First-principles data

first intermediate in the aqueous cleavage of the Si-N bond of SiF2-NH in the ring SiF2NH(SiH2NH)3 (a cluster model of silicon nitride) by water, 3 further explicit waters, in pure water, associative path; at this point: adduct; B3LYP-D4/C-PCM; silicon–nitrogen separation along the bond to the leaving group 1.722 Å; length of the new Si-O bond 1.901 Å; angle between the newly bound group and the leaving group at the reaction center 89 deg
N diffusion in bulk Ir; PBEsol (remark: the same calculation in r2SCAN missed its lab check); interstitial N migration barrier 2.11 eV
alpha-GaN, (Mn(Ga) + Cd(Ga)) complex, charge -1, spin 2, about Cs symmetry, nucleus: Ga with 4 N at 1.90 to 1.96 Å, 3.2 Å from the atom with the most spin, mean of 2 alike; r²SCAN on HSE06 geometries; ⁶⁹Ga quadrupole coupling constant -9.50 MHz; atomic spin population (Voronoi partitioning) 0.015 electrons
zinc-blende GaP [F-43m], Pd on Ga's site, charge 0, spin 3/2, about Td symmetry, nucleus: Ga with 4 P at 2.36 to 2.37 Å, 3.84 Å from the atom with the most spin, mean of 12 alike; r²SCAN on HSE06 geometries (remark: the ground state is unsure); atomic spin population (Voronoi partitioning) 0.019 electrons